Calculated properties

formula, space group, method, result
Ga6NTa10, #162, DFT-r2SCAN, ρλ along the worst axis 52.4 ×10⁻¹⁶ Ω m²
NiPb2Zr6, #189, DFT-r2SCAN, ρλ along the worst axis 38.8 ×10⁻¹⁶ Ω m²
K2MgO6Rh2, #148, DFT-r2SCAN, ρλ along the worst axis 992 ×10⁻¹⁶ Ω m²; transport spin polarization -100 %
ZrFeP, Pnma, DFT-r2SCAN, ρλ along the worst axis 37.8 ×10⁻¹⁶ Ω m²